DFT results

Compound	Symmetry	Case	Functional	Remark	Result
Hf₂N₂IBr	-	ultrathin sheet, 2L, parallel, top-layer I over bottom-layer Hf	PBE+D3(BJ)	-	binding energy of the two layers 0.329 J/m²
AuCuPd	P2/c, no. 13	SL with (m, n) = (2, 2)	GGA-PBEsol	-	density of states within about 0.4 eV of the Fermi level 0.415 states/eV per atom
AgGaSTe	P3m1	-	GGA-PBEsol	-	calculated band gap 0.0 eV
Bi₂ScFeO₆	R3, no. 146	SL with (m, n) = (1, 1)	AM05	-	calculated band gap 0.8 eV
Ba₂NbTiO₆	P4/mmm, no. 123	-	SevenNet-0 (machine-learned potential)	-	elastic constant C44 82.00 GPa; highest zone-centre vibration of the computed cell 460.9 cm⁻¹
InGaS2	-	sheet	r²SCAN+D3(BJ)	doubtful	electron affinity 4.0 eV
GeSb2S4	-	sheet, two layers, turned 180°, S over Ge	rev-vdW-DF2	-	density of states within about 0.2 eV of the Fermi level 0.127 states/eV per atom; binding energy of the two layers 0.318 J/m²
SrBaHfSnO₆	P4mm, no. 99	SL with (m, n) = (1, 1)	LDA	doubtful	hole mass (harmonic mean over directions) 1.305 m_e